{"formula": "Sc2SnTe4", "sg": "C2/m, no. 12", "case": "(100)-oriented surface", "xc": "r2SCAN+rVV10", "E_surf [J m-2]": 0.23}